First-principles data

Compound; System; Functional; Remark; Result
the gas-phase protolysis Rh(CH2CHCH2)(CO)2 + N2H4 → Rh(NH2NH)(CO)2 + CH3CHCH2; -; ωB97M-V//ωB97X-D3(BJ); -; "κ_Eckart (highest TS, 100 °C) 2.4; κ_Eckart (highest TS, 200 °C) 1.7; κ_Eckart (highest TS, 300 °C) 1.4; κ_Eckart (highest TS, 400 °C) 1.3"
O-transfer channel of the gas-phase MoO2Cl2 + CO reaction leading to MoOCl2 + CO2; -; ωB97M-V//ωB97X-D3(BJ); -; "Eckart tunneling correction factor for the highest transition state on the singlet pathway at 100 °C 1.2; Eckart tunneling correction factor for the highest transition state on the singlet pathway at 200 °C 1.1; Eckart tunneling correction factor for the highest transition state on the singlet pathway at 300 °C 1.1; Eckart tunneling correction factor for the highest transition state on the singlet pathway at 400 °C 1.1"
homogeneous gas-phase silylation step SiCl(CH3)3 + Si2H6 → CH3SiCl(CH3)SiH3 + SiH3CH3; -; ωB97M-V//ωB97X-D3(BJ); -; "κ_Eckart (highest TS, 100 °C) 1.1; κ_Eckart (highest TS, 200 °C) 1; κ_Eckart (highest TS, 300 °C) 1; κ_Eckart (highest TS, 400 °C) 1"
RuO4 + H2 → RuH(O)3(OH) (addition, gas phase); -; ωB97M-V//ωB97X-D3(BJ); -; "κ_Eckart (highest TS, 100 °C) 1700; κ_Eckart (highest TS, 200 °C) 18; κ_Eckart (highest TS, 300 °C) 5; κ_Eckart (highest TS, 400 °C) 2.9"
gas-phase reaction RuO4 + Si(OH)(CH3)(OSiH3)2 → RuO3(OSi(CH3)(OSiH3)2)(OH); "second reactant: a molecular model of a silanol beside a methyl; surface modeled: a low-k organosilicate"; ωB97M-V//ωB97X-D3(BJ); -; "κ_Eckart (highest TS, 100 °C) 1.8; κ_Eckart (highest TS, 200 °C) 1.4; κ_Eckart (highest TS, 300 °C) 1.3; κ_Eckart (highest TS, 400 °C) 1.2"
gas-phase reaction SiCl3(CH2CH2CH3) + cyclo[OSiH2OSiH2] → SiCl2(CH2CH2CH3)(OSiH2OSiH2Cl); "second reactant: a molecular model of a siloxane ring of two Si; surface modeled: silica"; ωB97M-V//ωB97X-D3(BJ); -; "κ_Eckart (highest TS, 100 °C) 1; κ_Eckart (highest TS, 200 °C) 1; κ_Eckart (highest TS, 300 °C) 1; κ_Eckart (highest TS, 400 °C) 1"
gas-phase reaction Si(OCH3)3(CH2CH2CH3) + SiF(OH)(OSiH3)2 → Si(OCH3)2(CH2CH2CH3)(OSiF(OSiH3)2) + CH3OH; "second reactant: a molecular model of a silanol beside a fluoride; surface modeled: silica"; ωB97M-V//ωB97X-D3(BJ); -; "κ_Eckart (highest TS, 100 °C) 1.6; κ_Eckart (highest TS, 200 °C) 1.3; κ_Eckart (highest TS, 300 °C) 1.2; κ_Eckart (highest TS, 400 °C) 1.1"
gas-phase reaction Ru(C2H5)Cp(CO)2 + Si(OH)(NH2)3 → Ru(OSi(NH2)3)(C2H5)(CO)2 + CpH; "second reactant: a molecular model of a silanol on nitride; surface modeled: silicon nitride"; ωB97M-V//ωB97X-D3(BJ); another of the model's groups binds in the highest saddle, which may lie too low; "κ_Eckart (highest TS, 100 °C) 1; κ_Eckart (highest TS, 200 °C) 1; κ_Eckart (highest TS, 300 °C) 1; κ_Eckart (highest TS, 400 °C) 1"
the gas-phase protolysis Ru(C2H5)Cp(CO)2 + HCl → Ru(C2H5)Cl(CO)2 + CpH; -; ωB97M-V//ωB97X-D3(BJ) (ωB97X-V for some structures); -; "κ_Eckart (highest TS, 100 °C) 1; κ_Eckart (highest TS, 200 °C) 1; κ_Eckart (highest TS, 300 °C) 1; κ_Eckart (highest TS, 400 °C) 1"
the gas-phase reaction Si(CH3)3(NHSi(CH3)3) + SiH(OSiH3)3 → Si(CH3)3(Si(OSiH3)3) + Si(CH3)3(NH2); "second reactant: a molecular model of a hydride; surface modeled: silica"; ωB97M-V//ωB97X-D3(BJ); -; "κ_Eckart (highest TS, 100 °C) 1; κ_Eckart (highest TS, 200 °C) 1; κ_Eckart (highest TS, 300 °C) 1; κ_Eckart (highest TS, 400 °C) 1"
homogeneous gas-phase silylation step SiH(CH3)3 + Si2H6 → CH3Si(CH3)2SiH3 + SiH4; -; ωB97M-V//ωB97X-D3(BJ); -; "κ_Eckart (highest TS, 100 °C) 1.1; κ_Eckart (highest TS, 200 °C) 1.1; κ_Eckart (highest TS, 300 °C) 1; κ_Eckart (highest TS, 400 °C) 1"
the gas-phase ligand exchange PtCl2(CO)2 + Zn(C2H5)2 → Pt(C2H5)Cl(CO)2 + Zn(C2H5)Cl; -; ωB97M-V//ωB97X-D3(BJ); -; "κ_Eckart (highest TS, 100 °C) 1; κ_Eckart (highest TS, 200 °C) 1; κ_Eckart (highest TS, 300 °C) 1; κ_Eckart (highest TS, 400 °C) 1"
homogeneous gas-phase silylation step MoOCl3 + SiH4 → MoO(SiH3)Cl2 + HCl; -; ωB97M-V//ωB97X-D3(BJ); -; "κ_Eckart (highest TS, 100 °C) 1.3; κ_Eckart (highest TS, 200 °C) 1.2; κ_Eckart (highest TS, 300 °C) 1.1; κ_Eckart (highest TS, 400 °C) 1.1"
the gas-phase silylation GaF3 + SiH4 → Ga(SiH3)F2 + HF; -; ωB97M-V//ωB97X-D3(BJ); -; "κ_Eckart (highest TS, 100 °C) 2.9; κ_Eckart (highest TS, 200 °C) 1.9; κ_Eckart (highest TS, 300 °C) 1.5; κ_Eckart (highest TS, 400 °C) 1.3"
gas-phase reaction AlF3 + H2O2 → Al(OOH)F2 + HF; -; ωB97M-V//ωB97X-D3(BJ); -; "κ_Eckart (highest TS, 100 °C) 1; κ_Eckart (highest TS, 200 °C) 1; κ_Eckart (highest TS, 300 °C) 1; κ_Eckart (highest TS, 400 °C) 1"
the gas-phase oxidative addition Ir(EtCp) + CH3OH → IrH(CH3O)(EtCp); -; ωB97M-V//ωB97X-D3(BJ); -; "Eckart tunneling correction factor for the highest transition state on the singlet pathway at 100 °C 1; Eckart tunneling correction factor for the highest transition state on the singlet pathway at 200 °C 1; Eckart tunneling correction factor for the highest transition state on the singlet pathway at 300 °C 1; Eckart tunneling correction factor for the highest transition state on the singlet pathway at 400 °C 1"